Computed values

Q: What does r2SCAN give for an O atom (bonded to 3 Ga; 3.80 Å from the defect) at an O vacancy holding two H (charge +2; as one H on metal and a hydroxyl; the missing O was bonded to 1 In, 1 Ga and 1 Zn; nearest metals Ga at 2.0 Å, In at 2.2 Å, Zn at 2.2 Å, Ga at 3.2 Å and Ga at 3.8 Å) in amorphous indium gallium zinc oxide with an atomic ratio of In:Ga:Zn = 1:4:1 (remark: not checked against measurements; a learned potential made the glass; without the cell's charged background, about 0.2 eV higher per unit of positive charge; with the core hole its sign may differ)?
A: The initial-state O 1s binding energy relative to the average for oxygen in the defect-free film is 0.62 eV and the initial-state ΔBE(O 1s) vs. the same atom without the defect is 0.23 eV.

Q: What does r2SCAN give for an O atom (bonded to 2 In, 1 Ga and 1 Zn; 2.27 Å from the defect) at an O vacancy with one H 2.3 Å away (charge -1; as H on metal; the missing O was bonded to 1 In, 2 Ga and 1 Zn; the metals nearest to the vacant site are Ga at 1.6 Å, In at 1.7 Å, Ga at 2.5 Å, Zn at 2.6 Å and In at 3.7 Å) in amorphous In-Ga-Zn oxide (In:Ga:Zn = 1:2:1) (remark: not checked against measurements; a learned potential made the glass; metals trap two of the electrons, and in HSE06 such forms are almost never as stable as charge +1; without the cell's charged background, about 0.2 eV higher per unit of positive charge; with the core hole its sign may differ)?
A: The initial-state O 1s binding energy relative to the average for oxygen in the defect-free film is -0.16 eV and the initial-state ΔBE(O 1s) vs. the same atom without the defect is -0.40 eV.

Task: estimate the r2SCAN result for an O atom (bonded to 1 Ga and 2 Zn; 2.37 Å from the defect) at an O vacancy (charge +2; the missing O was bonded to 2 Ga and 2 Zn; nearest metals Ga at 1.8 Å, Ga at 2.0 Å, Zn at 2.1 Å, Zn at 2.6 Å and Zn at 3.4 Å) in amorphous gallium-zinc oxide (1:1 Ga:Zn) (remark: not checked against measurements; a learned potential made the glass; without the cell's charged background, about 0.2 eV higher per unit of positive charge; with the core hole its sign may differ).
Answer: initial-state O 1s binding energy relative to the average for oxygen in the defect-free film 0.12 eV and initial-state ΔBE(O 1s) vs. the same atom without the defect 0.30 eV

Q: What does r2SCAN give for an O atom (bonded to 1 In, 1 Ga and 1 Zn; 2.98 Å from the defect) at interstitial H (charge -1; as a hydroxyl; nearest metals Zn at 2.5 Å, In at 2.6 Å, In at 2.7 Å, In at 2.7 Å and In at 2.7 Å) in amorphous InGaZnO4 (cooled at 3 K/ps) (remark: not checked against measurements; a learned potential made the glass; metals trap two of the electrons, and in HSE06 such forms are almost never as stable as charge +1; includes a lasting rearrangement of the glass; without the cell's charged background, about 0.2 eV higher per unit of positive charge; with the core hole its sign may differ)?
A: The initial-state O 1s binding energy relative to the average for oxygen in the defect-free film is -0.28 eV and the initial-state ΔBE(O 1s) vs. the same atom without the defect is -0.24 eV.

Q: What does r2SCAN give for an O atom (bonded to 3 In and 1 Ga; 2.99 Å from the defect) at interstitial H (charge -1; as H on metal; nearest metals In at 1.8 Å, In at 1.9 Å, Ga at 2.9 Å, Ga at 3.0 Å and Ga at 3.1 Å) in amorphous indium gallium zinc oxide with an atomic ratio of In:Ga:Zn = 3:2:1 (remark: not checked against measurements; a learned potential made the glass; usually not the lowest form at this charge; includes a lasting rearrangement of the glass; without the cell's charged background, about 0.2 eV higher per unit of positive charge; with the core hole its sign may differ)?
A: The initial-state O 1s binding energy relative to the average for oxygen in the defect-free film is 0.11 eV and the initial-state ΔBE(O 1s) vs. the same atom without the defect is -0.03 eV.

Task: estimate the r2SCAN result for an O atom (bonded to 1 In and 2 Zn; 2.51 Å from the defect) at interstitial H (charge -1; as H on metal; nearest metals Zn at 1.8 Å, In at 1.8 Å, Zn at 3.2 Å, Ga at 3.4 Å and Ga at 3.7 Å) in amorphous In-Ga-Zn oxide (In:Ga:Zn = 4:1:1) (remark: not checked against measurements; a learned potential made the glass; usually not the lowest form at this charge; includes a lasting rearrangement of the glass; without the cell's charged background, about 0.2 eV higher per unit of positive charge; with the core hole its sign may differ).
Answer: initial-state O 1s binding energy relative to the average for oxygen in the defect-free film -0.56 eV and initial-state ΔBE(O 1s) vs. the same atom without the defect 0.19 eV

Task: estimate the r2SCAN result for an O atom (of a hydroxyl; neighbours Zn at 2.05 Å (which has 4 O), In at 2.16 Å (4 O); H at 0.968 Å; 0.97 Å from the defect) at interstitial H (charge -1; as a hydroxyl; nearest metals Zn at 2.4 Å, Zn at 2.5 Å, In at 2.6 Å, Ga at 2.9 Å and Ga at 3.3 Å) in amorphous indium gallium zinc oxide with an atomic ratio of In:Ga:Zn = 2:3:1 (remark: not checked against measurements; a learned potential made the glass; metals trap two of the electrons, and in HSE06 such forms are almost never as stable as charge +1; includes a lasting rearrangement of the glass; without the cell's charged background, about 0.2 eV higher per unit of positive charge; with the core hole its sign may differ).
Answer: initial-state O 1s binding energy relative to the average for oxygen in the defect-free film -0.09 eV and initial-state ΔBE(O 1s) vs. the same atom without the defect 0.92 eV

Task: estimate the r2SCAN result for an O atom (bonded to 2 In and 2 Ga; to 2 In and 1 Ga without the defect; 2.59 Å from the defect) at an O vacancy with one H 3.6 Å away (charge -1; as H on metal; the missing O was bonded to 1 In and 2 Ga; the metals nearest to the vacant site are In at 1.5 Å, Ga at 1.7 Å, In at 2.5 Å, Ga at 3.0 Å and Ga at 3.3 Å) in amorphous indium-gallium oxide (1:2 In:Ga) (remark: not checked against measurements; a learned potential made the glass; metals trap two of the electrons, and in HSE06 such forms are almost never as stable as charge +1; without the cell's charged background, about 0.2 eV higher per unit of positive charge; with the core hole its sign may differ).
Answer: initial-state O 1s binding energy relative to the average for oxygen in the defect-free film 0.49 eV and initial-state ΔBE(O 1s) vs. the same atom without the defect 0.91 eV

Task: estimate the r2SCAN result for an O atom (bonded to 2 In and 1 Ga; 2.57 Å from the defect) at two interstitial H from a split H2 (charge 0; as one H on metal and a hydroxyl; the metals nearest to either H are In at 1.8 Å, Ga at 2.3 Å, In at 2.7 Å, In at 2.7 Å and In at 2.8 Å) in amorphous indium-gallium oxide (1:1 In:Ga) (remark: not checked against measurements; a learned potential made the glass; with the core hole its sign may differ).
Answer: initial-state O 1s binding energy relative to the average for oxygen in the defect-free film -0.24 eV and initial-state ΔBE(O 1s) vs. the same atom without the defect -0.64 eV

Q: What does r2SCAN give for an O atom (bonded to 1 Ga and 2 Zn; 2.75 Å from the defect) at an O vacancy holding one H (charge -1; as H on metal; the missing O was bonded to 4 Zn; nearest metals Zn at 1.6 Å, Zn at 1.7 Å, Zn at 1.7 Å, Zn at 2.2 Å and Zn at 3.5 Å) in amorphous gallium-zinc oxide (1:5 Ga:Zn) (remark: not checked against measurements; a learned potential made the glass; metals trap two of the electrons, and in HSE06 such forms are almost never as stable as charge +1; without the cell's charged background, about 0.2 eV higher per unit of positive charge; with the core hole its sign may differ)?
A: The initial-state O 1s binding energy relative to the average for oxygen in the defect-free film is -0.48 eV and the initial-state ΔBE(O 1s) vs. the same atom without the defect is -0.28 eV.

Q: What does r2SCAN give for an O atom (bonded to 3 Ga; 1.72 Å from the defect) at an O vacancy (charge +2; the missing O was bonded to 3 Ga; nearest metals Ga at 1.9 Å, Ga at 1.9 Å, Ga at 2.0 Å, Ga at 3.5 Å and Ga at 3.6 Å) in amorphous In-Ga oxide (In:Ga = 1:5) (remark: not checked against measurements; a learned potential made the glass; without the cell's charged background, about 0.2 eV higher per unit of positive charge; with the core hole its sign may differ)?
A: The initial-state O 1s binding energy relative to the average for oxygen in the defect-free film is -0.20 eV and the initial-state ΔBE(O 1s) vs. the same atom without the defect is -0.14 eV.